Calculated properties

LAK on r²SCAN geometries run on a-InGaZnO4 (cooling rate 3 K/ps), In atom (bonded to 5 O; 2.72 Å from the defect) at an O vacancy (charge 0; the missing O was bonded to 3 In and 1 Zn; nearest metals In at 1.4 Å, In at 2.0 Å, In at 2.7 Å, Zn at 2.7 Å and Ga at 3.1 Å) (remark: such values missed their lab check, which had only other elements; a learned potential made the glass; it may ionize in a larger cell) finished: quadrupole coupling C_Q of ¹¹⁵In = 193 MHz